Simulation summary

HSE06 predicts that a two-dimensional crystal of SnSTe (remark: doubtful: this k-mesh is coarse for a metal) has a vacuum work function of 5.65 eV.
PBE gives MnFeNi2(100) (I-4m2) (5.3 Å film) a vacuum work function of 4.45 eV.